DFT results

formula; system; functional; remark; s contribution to the local spin moment in the PAW sphere [electrons]; p contribution to the atom's net spin in its projector augmented-wave (PAW) sphere [electrons]; atomic d spin population ρd within the PAW radius [electrons]
InGaZnO4 in a low-density amorphous state at 5.24 g/cm³; "In atom (neighbours O at 2.05, 2.07, 2.11, 2.15 and 2.17 Å; nearest metal Zn at 3.05 Å; 3.72 Å from the defect) at interstitial H (charge 0; as H on metal; nearest metals Zn at 1.8 Å, In at 2.7 Å, In at 3.0 Å, Zn at 3.4 Å and Zn at 3.5 Å)"; LAK on r²SCAN geometries; "a learned potential made the glass; this form is never the stable one in HSE06"; -0.002; -0.001; 0.001